Nd2GeB2O8 (Pbcn) | r2SCAN meta-GGA (remark: 4f levels left out) | hull distance: 0.0 meV atom⁻¹ | mass density: 5.79 g/cc
Fe₃Cr₂TiP₆O₂₄ (P1) | r2SCAN+U | bulk modulus K: 139 GPa
SnZn₅Ni₆ (Cmmm) | r2SCAN meta-GGA | closest Ni–Zn contact distance: 2.48 angstrom | closest Ni–Sn contact distance: 2.58 angstrom
In₄Rh₄Ca₃ (I4̄3m) | r2SCAN meta-GGA | principal component of the electric field gradient at the indium site: -17.5 ×10²¹ V/m² | indium electric field gradient (EFG) asymmetry parameter: 0.00 | absolute value of eQV_zz/h at the indium nucleus: 327 MHz | highest In NQR frequency: 54.5 MHz